First-principles data

crystal; symmetry; method; CIELAB lightness L*; CIE a*; color parameter b*; CIELAB chroma C*
Ba₅Pd₂Zn₅; C2/m; r²SCAN; 80; 4; 11; 11
Ca2TiTaN4; P2/m; r²SCAN; 58; -7; -8; 11
Ti6NSe2; C2/m; r²SCAN; 79; 0.00; 3; 3
TiTaSe; P4/nmm; r²SCAN+rVV10; 71; -1; 0.00; 1
MgRuSi; P4/nmm; r²SCAN; 77; -2; 7; 7
La₆C₂NCl₃; C2/m; r²SCAN; 50; 10; -2; 11
Ag₂Ga₆Al; R3; r²SCAN; 93; 0.00; 0.00; 0.00
Ag₅In; Cmmm; r²SCAN; 92; 2; 9; 9
BaAu₃As; I4mm; r²SCAN; 76; -4; -1; 4
NdMgCu₄; F4̄3m; r²SCAN; 82; 2; 7; 7
Ba₂Pd₆AuSi; C2/m; r²SCAN; 77; 1; 0.00; 1
ScGa₅Al; P4/mmm; r²SCAN; 88; 2; 5; 5
Zr₆CuSn₂; P6̄2m; r²SCAN; 77; -2; 10; 10
Mg₆Ir₅In; Cmmm; r²SCAN; 84; -2; 7; 8
Sc₄PtSnO; Cmcm; r²SCAN; 75; 2; 5; 5
YFe₂Ga₂B; P4/mmm; r²SCAN; 72; -1; 1; 2
CaIrZnAl; Amm2; r²SCAN; 80; -2; 3; 4
Hf3ZrBN3; Pm-3m; r²SCAN; 74; 4; 14; 15
Sc₄MnZn₃; P4/mmm; r²SCAN; 72; 3; -1; 3
SrPd₃Au₉; C2/m; r²SCAN; 78; 2; 4; 4
RbOs₂O₆ β-pyrochlore; -; r²SCAN; 60; 32; 10; 33
Zr₃Mn₂Cu; P4/mmm; r²SCAN; 76; 0.00; 7; 7
CaAgSn₂; Cmcm; r²SCAN; 75; 2; -3; 4
VCo₂Ga₃; P4/mmm; r²SCAN; 79; 3; 6; 7
CuMn₃O₈; R3̄m; r²SCAN+U+rVV10; 55; 5; -10; 11
Ba₂Au₂Zn₃; C2/m; r²SCAN; 81; 2; 1; 2
Zr₃Zn₂; P4/mmm; r²SCAN; 79; 0.00; 1; 1
YHfB₄; P6/mmm; r²SCAN; 69; -2; -6; 7
Hf₃Ru₂Ag; P4/mmm; r²SCAN; 76; 0.00; 8; 8
AgZn2; Cm; r²SCAN; 85; 0.00; -5; 5
Y₂Rh₂Ir₃B₄; Fmmm; r²SCAN; 77; 0.00; 4; 4
Ca₅ScMg₆; Immm; r²SCAN; 81; 0.00; 5; 5